Simulation summary

compound; theory; Ag-O bond distance, center to ligand [angstrom]; intrinsic atomic orbital charge on the central Ag [e]; Bader charge of the central Ag atom [e]
gaseous Ag(OH); PBE0-D3(BJ); 2.013; 0.61; 0.56